DFT results

r2SCAN predicts that Lu2Si3N4O3 (space group P-421m) (remark: without LO-TO splitting) has a highest phonon wavenumber at q = 0 (without LO–TO splitting) of 1090 cm^-1.
MACE-MPA-0 (machine-learned potential) gives tetragonal GeSc2Te4 (space group I-4m2) (remark: without LO-TO splitting) a highest phonon wavenumber at q = 0 (without LO–TO splitting) of 186 cm^-1.
AM05 gives TiO2-B (+3.6% strain along [001], no Poisson relaxation) an average electron effective mass of 1.74 mₑ. Experiment gives unstrained TiO2 (anatase, I41/amd) an electron mass of 1 m_e (single crystal).
r2SCAN gives stannite Cu2HgSiTe4 (space group I-42m) a volume per atom of 28.0 Å^3/atom.
PBE gives orthorhombic YCoCu (space group Imma) a volume per atom of 16.1 Å^3/atom.
PBEsol predicts that a sheet of NiFI has an average nearest-neighbour interatomic distance of 2.320 Å, a z_max − z_min of the atomic positions of 2.393 Å, an a-axis length of 3.525 Å and an average F-site bond length (3 nearest neighbors) of 2.192 Å.
LDA predicts that TaMn2 Laves phase (biaxially strained by -0.8% in the (0001) plane) has a DOS near EF (about ±0.4 eV) of 1.409 states/eV per atom.
PET-MAD-S 1.6 (machine-learned potential) gives tetragonal ordered Hf0.5Ti0.5C (space group P4/mmm) a formation enthalpy of -1.04 eV/atom.